Computed values

Within r2SCAN+rVV10, VWS2Te2 (P3m1) (remark: without LO-TO splitting) is found to have a maximum zone-center phonon frequency (no LO-TO splitting) of 392 1/cm.
rhombohedral Sc3In2Al2N7 (R-3m) ((0001) plane strained biaxially by -1%) was studied in PET-OMat-S (machine-learned potential) (remark: without LO-TO splitting), where its maximum zone-center phonon frequency (no LO-TO splitting) equals 666 1/cm.